DFT results

Crystal; Method; Remark; Result
trigonal Pr2O2S(0001) on a cubic CeO2(111) substrate; r2SCAN+rVV10 with HSE06 band edges; 4f levels left out; "valence-band offset (Pr2O2S minus CeO2) 0.762 eV; conduction-band offset (Pr2O2S minus CeO2) 1.16 eV"
monoclinic LuTaO4(010) on a monoclinic Zn3Mo2O9(001) substrate; r2SCAN+rVV10 with HSE06 band edges; -; "valence-band offset (LuTaO4 minus Zn3Mo2O9) -0.907 eV; conduction-band offset (LuTaO4 minus Zn3Mo2O9) 0.397 eV"
monoclinic Ag2SiS3(10-1) on a trigonal BaMg2P2(0001) substrate; r2SCAN+rVV10 with HSE06 band edges; -; "valence-band offset (Ag2SiS3 minus BaMg2P2) -1.47 eV; conduction-band offset (Ag2SiS3 minus BaMg2P2) -0.718 eV"
Cmce Bi2TeO6(010) on Fm-3m Ar(100); r2SCAN+rVV10 with HSE06 band edges; -; "valence-band offset (Bi2TeO6 minus Ar) 3.30 eV; conduction-band offset (Bi2TeO6 minus Ar) -4.15 eV"
cubic RuSi(100) on a cubic Ge(111) substrate; r2SCAN+rVV10 with HSE06 band edges; -; "valence-band offset (RuSi minus Ge) 0.0149 eV; conduction-band offset (RuSi minus Ge) 0.0403 eV"
orthorhombic BaMgF4(010) on a SiO2(100) [P41212] substrate; r2SCAN+rVV10 with HSE06 band edges; -; "valence-band offset (BaMgF4 minus SiO2) -0.346 eV; conduction-band offset (BaMgF4 minus SiO2) 1.56 eV"
hexagonal BN(0001) on a rhombohedral ZnPdF6(0001) substrate; r2SCAN+rVV10 with HSE06 band edges; -; "valence-band offset (BN minus ZnPdF6) 3.08 eV; conduction-band offset (BN minus ZnPdF6) 4.70 eV"
F-43m SiGe(110) on I4/mmm Bi2O2Se(103); r2SCAN+rVV10 with HSE06 band edges; -; "valence-band offset (SiGe minus Bi2O2Se) 1.19 eV; conduction-band offset (SiGe minus Bi2O2Se) 1.24 eV"
cubic MgSe(100) on a cubic Li2Te(111) substrate; r2SCAN+rVV10 with HSE06 band edges; -; "valence-band offset (MgSe minus Li2Te) -0.582 eV; conduction-band offset (MgSe minus Li2Te) -0.965 eV"
rhombohedral LaAlO3(10-14) on a cubic BP(110) substrate; r2SCAN+rVV10 with HSE06 band edges; -; "valence-band offset (LaAlO3 minus BP) -3.25 eV; conduction-band offset (LaAlO3 minus BP) 0.0477 eV"
P2/c GdTaO4(010) on R-3m NaErS2(0001); r2SCAN+rVV10 with HSE06 band edges; 4f levels left out; "valence-band offset (GdTaO4 minus NaErS2) -4.60 eV; conduction-band offset (GdTaO4 minus NaErS2) -2.14 eV"
F-43m GaP(111)A on Fm-3m CaF2(111), fit 3; r2SCAN+rVV10 with HSE06 band edges; -; "valence-band offset (GaP minus CaF2) 5.72 eV; conduction-band offset (GaP minus CaF2) -1.56 eV"
trigonal BaMg2Bi2(0001) on a rhombohedral MgTiO3(0001) substrate; r2SCAN+rVV10 with HSE06 band edges; -; "valence-band offset (BaMg2Bi2 minus MgTiO3) 5.15 eV; conduction-band offset (BaMg2Bi2 minus MgTiO3) 0.453 eV"
tetragonal CaO2(001) on a trigonal Te(10-10) substrate; r2SCAN+rVV10 with HSE06 band edges; -; "valence-band offset (CaO2 minus Te) -1.04 eV; conduction-band offset (CaO2 minus Te) 3.66 eV"
cubic HfO2(111) on a rhombohedral Sr3P2O8(0001) substrate; r2SCAN+rVV10 with HSE06 band edges; -; "valence-band offset (HfO2 minus Sr3P2O8) -2.09 eV; conduction-band offset (HfO2 minus Sr3P2O8) -4.19 eV"
P-3m1 La2O3(0001) on R-3m RbErO2(0001); r2SCAN+rVV10 with HSE06 band edges; 4f levels left out; "valence-band offset (La2O3 minus RbErO2) -3.69 eV; conduction-band offset (La2O3 minus RbErO2) -3.50 eV"